First-principles data

DFT-PBEsol run on CrGeO4 [I4_1md], neutral vacant Ge site, calculated in a cell of 36 atoms finished: density of states within about 0.4 eV of the Fermi energy = 0.250 states/eV per atom, near-EF spin polarization = 82.99 %, total spin moment ms of the cell = 8 Bohr magnetons, highest spin moment of any atom = 1.774 Bohr magnetons
DFT-HSE06 run on In2SnBr2I2 [C2/m] finished: formation enthalpy = -0.68 eV atom⁻¹
DFT-PBEsol run on HgZn2Te3 [I-4m2], (100)-oriented surface, film thickness 8.8 Å finished: E_vac − E_CBM = 3.78 eV
r²SCAN+SOC run on HfZrCTe [P-3m1], (11-20)-oriented surface, film thickness 8.7 Å (remark: doubtful: it includes the strain energy of another functional's geometry) finished: specific surface energy = 1.63 J/m2
DFT-HSE06 run on Y5Sb3 [P6_3/mcm], neutral vacant Sb site, 32-atom simulation cell, Sb-rich chemical potentials (remark: doubtful: it includes the strain energy of another functional's geometry) finished: formation energy = 4.47 eV
N12 run on MgLaPd2 [R-3m], neutral vacant Pd site, calculated in a cell of 64 atoms finished: density of states within about 0.4 eV of the Fermi energy = 0.550 states/eV per atom
mBEEF run on SnGe2Te3 [P3m1] finished: calculated largest energy gap near the Fermi level = 0.513 eV, calculated energy gap between occupied and unoccupied states = 0.513 eV
HSE03 run on Zr5NbBC4 [C2/m] finished: volume = 13.9 Å³/atom
DFT-r2SCAN run on TaAs [I41md], Hf substituting for Ta, 1 in 18 finished: unit cell dimension a = 3.447 angstrom, c = 11.76 angstrom, mean distance between the dopant and its 6 nearest neighbours = 2.652 angstrom, volumetric strain based on volume per atom = 0.585 %
vdW-DF2 run on PbSnSSe [Cm], (010)-oriented surface, film thickness 6.3 Å finished: ionisation energy = 4.82 eV
MACE-MPA-0 (machine-learned potential) run on CrFePd3Pt3 [Amm2] finished: transverse wave speed cT in a polycrystalline solid = 2.501 km/s, ΘD (elastic) = 337.9 K
DFT-PBEsol run on Ni3Cu4 [C2/m] finished: density of states within about 0.2 eV of the Fermi energy = 0.935 states/eV per atom, near-EF spin polarization = -18.11 %, highest spin moment of any atom = 0.148 Bohr magnetons